With r2SCAN, we obtain for Co4GeSi3 (P21) (at 10 GPa) a mean atomic volume of 10.5 Å³ per atom.